{"compound": "cubic ZrSr6O8", "space_group": "Fm-3m, no. 225", "method": "HSE", "volume [A^3/atom]": 17.4}
{"compound": "rhombohedral LuFrS2", "space_group": "R-3m, no. 166", "method": "PET-MAD-S 1.6+D3(BJ) (machine-learned potential)", "volume [A^3/atom]": 28.2}
{"compound": "tetragonal HfSe", "space_group": "I41md, no. 109", "method": "r²SCAN", "volume [A^3/atom]": 19.2}
{"compound": "rhombohedral BiAlO3", "space_group": "R3c", "method": "GGA-PBEsol", "volume [A^3/atom]": 11.0}
{"compound": "rhombohedral Y2TeS", "space_group": "R3m, no. 160", "method": "MACE-MPA-0 (machine-learned potential)", "volume [A^3/atom]": 25.3}
{"compound": "monoclinic Sn2CuAu8", "space_group": "C2/m, no. 12", "method": "HSE", "volume [A^3/atom]": 18.8}
{"compound": "monoclinic CuZnGa2In2O8", "space_group": "Pm, no. 6", "method": "r²SCAN", "volume [A^3/atom]": 11.7}
{"compound": "rhombohedral NbRbCl6", "space_group": "R-3, no. 148", "method": "PET-OMAD-S (machine-learned potential)", "volume [A^3/atom]": 27.7}
{"compound": "Cd2Sn2P3As", "space_group": "C2", "method": "r²SCAN", "volume [A^3/atom]": 26.2}
{"compound": "orthorhombic Mg2Zn2S3Se", "space_group": "Pmm2, no. 25", "method": "r²SCAN", "volume [A^3/atom]": 21.8}
{"compound": "orthorhombic In3B2PAs4", "space_group": "Imm2, no. 44", "method": "PET-OMat-S (machine-learned potential)", "volume [A^3/atom]": 21.9}
{"compound": "orthorhombic PtCoFe", "space_group": "Cmcm, no. 63", "method": "EAM (force field)", "volume [A^3/atom]": 11.8}